First-principles data

crystal; symmetry; theory; B0 [GPa]
trigonal WTiAl10 intermetallic; P312, trigonal; PBEsol; 114
LiZn2ScSe4; I-42m; PBEsol; 48